Calculated properties

Nb5Mo4Cu(101) surface (No. 123), 9.4 Å film by DFT-LDA -> average DOS within approximately ±0.2 eV of the Fermi level 1.051 states/eV per atom